| Formula | Symmetry | System | measured | Functional | Result |
|---|---|---|---|---|---|
| Ba2LaTaO6 | R-3 | - | - | DFT-PBE | calculated bandgap 3.70 eV |
| TiTaC2 | Pmmn | +0.8% uniaxial strain along [100] | - | MACE-MPA-0 (machine-learned potential) | lowest q = 0 optical phonon frequency ν_opt (minus sign if imaginary) 119.4 cm^-1 |
| cubic CaTiO3 | Pm-3m, no. 221 | - | CaTiO3 (Pnma): band gap 3.6 eV (approximate) | HSE03 | calculated bandgap 3.14 eV |
| LiFe6Ge3Si | R3m | - | - | DFT-PBE | V/N 12.7 A^3/atom |